[AM05] C4 Nb3 Si2 Ti3 (space group P3m1): density of states within about 0.4 eV of the Fermi level = 0.392 states/eV per atom
[rSCAN] Al2 As1 B4 N5 (space group P3m1): density of states within about 0.4 eV of the Fermi level = 0.144 states/eV per atom
[LDA] O8 Ti1 V1 W2 (space group Cmm2): density of states within about 0.4 eV of the Fermi level = 0.411 states/eV per atom
[optB88-vdW] Ge2 Si1 Sn1 Zn8 (space group I4/mmm): density of states within about 0.4 eV of the Fermi level = 0.222 states/eV per atom
[PBEsol] Ag5 In3 Sb4 (space group Pmm2), (001) biaxial strain, ε = +1.6%: density of states within about 0.4 eV of the Fermi level = 0.379 states/eV per atom, energy relative to the unstrained cell = 2.336 meV/atom, mean in-plane stress, positive in tension = 0.907 GPa
[r²SCAN] C1 N1 Nb1 Ti1 (space group Cm), (001) biaxial strain, ε = +1.5%: density of states within about 0.4 eV of the Fermi level = 0.341 states/eV per atom, energy relative to the unstrained cell = 7.972 meV/atom, mean in-plane stress, positive in tension = 8.237 GPa
[PBE] ordered MnGa₀.₅Al₀.₅ (space group Pmmm), ferromagnetic (001) planes stacked antiferromagnetically: density of states within about 0.4 eV of the Fermi level = 0.945 states/eV per atom, largest spin moment on one atom = 2.417 μB, energy relative to the ferromagnetic start = 203.8 meV per Mn atom
[LDA] I2 In2 P2 Zn1 (space group R3m): density of states within about 0.4 eV of the Fermi level = 0.291 states/eV per atom
[optB88-vdW] NbTa2ReS8 (space group P3m1): density of states within about 0.4 eV of the Fermi level = 0.639 states/eV per atom
[PBE] Co1 Ir1 (space group R-3m): density of states within about 0.4 eV of the Fermi level = 1.304 states/eV per atom, largest spin moment on one atom = 1.590 μB
[LDA] GaB5N3P3 (space group P3m1), at 4.5 GPa: density of states within about 0.4 eV of the Fermi level = 0.102 states/eV per atom
[PBEsol] ZrNiSi2 (space group Pmma), on the lattice of ZrTiSi2: density of states within about 0.4 eV of the Fermi level = 0.442 states/eV per atom
[RPBE] Nb3 O8 Ti1 (space group Immm): density of states within about 0.4 eV of the Fermi level = 0.424 states/eV per atom
[PW91] Hf6CoNi3Si6 (space group Cm), +1.5% biaxial strain in the (001) plane: density of states within about 0.4 eV of the Fermi level = 0.523 states/eV per atom
[LAK] Al8 Co1 Ni7 (space group Pmmm): density of states within about 0.4 eV of the Fermi level = 0.412 states/eV per atom, spin polarisation near the Fermi level = -7.62 %, largest spin moment on one atom = 1.214 μB
[PBEsol] C1 Si1 Zr4 (space group Imma), (001) biaxial strain, ε = +0.8%: density of states within about 0.4 eV of the Fermi level = 0.647 states/eV per atom, energy relative to the unstrained cell = 0.845 meV/atom, mean in-plane stress, positive in tension = 0.918 GPa
[PBE+D3(BJ)] Nb1 S8 W3 (space group P-6m2), -2% [0001] uniaxial strain: density of states within about 0.4 eV of the Fermi level = 0.186 states/eV per atom, energy relative to the unstrained cell = 1.902 meV/atom, uniaxial stress, positive in tension = -1.631 GPa
[PBEsol] Co6 Ge5 Si1 Zr1 (space group P6mm), at a pressure of 5 GPa: density of states within about 0.4 eV of the Fermi level = 0.673 states/eV per atom
[rSCAN] C5 Ti8 (space group R-3m): density of states within about 0.4 eV of the Fermi level = 0.473 states/eV per atom
[PBE+D3(BJ)] Mo1 Se4 Sn1 (space group P2₁/m): density of states within about 0.4 eV of the Fermi level = 0.356 states/eV per atom
[r²SCAN] Hf3 Nb1 O8 (space group P-4m2), (001) biaxial strain, ε = +1% (remark: doubtful: the average over energy may be far from the value at the Fermi level itself, and can even change the other way): density of states within about 0.4 eV of the Fermi level = 0.254 states/eV per atom
[PBEsol] Hf1 O4 W1 (space group Pc), +3% [001] uniaxial strain: density of states within about 0.4 eV of the Fermi level = 0.354 states/eV per atom
[PBE] ordered Ta₀.₂₅Nb₀.₇₅S₂ (space group P2/m), (001) biaxial strain, ε = +1.5%: density of states within about 0.4 eV of the Fermi level = 0.571 states/eV per atom, energy relative to the unstrained cell = 4.574 meV/atom, mean in-plane stress, positive in tension = 2.439 GPa
[MS2] Se1 Ta3 Te7 W1 (space group Pm): density of states within about 0.4 eV of the Fermi level = 0.516 states/eV per atom